Calculated properties

1. amorphous-phase InGaZnO4, Zn atom (neighbours O at 1.95, 2.00, 2.11, 2.16 and 2.17 Å; nearest metal In at 3.16 Å; 4.5 Å from the defect) at interstitial H (charge 0; as H on metal; nearest metals Zn at 1.8 Å, Zn at 2.4 Å, Ga at 2.4 Å, In at 2.5 Å and In at 2.9 Å): DFT-r2SCAN (remark: a learned potential made the glass; this form is never the stable one in HSE06) atomic s spin population ρ_s in the PAW sphere -0.001 electrons, p contribution to the atom's net spin in its projector augmented-wave (PAW) sphere 0.001 electrons, d-orbital spin population in the atom's PAW sphere 0.008 electrons